{"formula": "free-standing ZrO2 slab (parent phase: monoclinic P21/c, orientation: (001), cation layers: 6)", "case": "2×1 cell, bare, doped with 1 N for O and 1 F for O per 54 Å² cell, dopants in the second cation layer", "xc": "one-shot HSE06 on r2SCAN+rVV10 orbitals and geometries", "remark": "the same calculation in r2SCAN+rVV10 missed its lab check", "seg. energy w.r.t. film centre (negative = favourable) [eV per N]": -0.081}
{"formula": "a free-standing (-111) film of 6 cation layers cut from monoclinic (P21/c) Hf0.5Zr0.5O2", "case": "Hf and Zr in alternate planes, with 2 H2O taken up on each face, doped with 2 N for O and 1 O vacancy per 44 Å² cell, dopants in the second cation layer at the face with the higher vacuum level before doping", "xc": "r2SCAN on r2SCAN+rVV10 geometries", "remark": "the same calculation in r2SCAN+rVV10 missed its lab check", "seg. energy w.r.t. film centre (negative = favourable) [eV per N]": -0.038}